HISS run on H_i near the a-Al2O3/bixbyite In2O3(001) interface, within amorphous Al2O3, 2.1 Å off interface 1, attached to 1 O in charge state q = +1, to 1 Al in charge state q = -1 (remark: one site in one model; one charge is only metastable; the same calculation in HSE06 missed its lab check) finished: transition level above valence band of bixbyite In2O3 (+1/-1) = 4.80 eV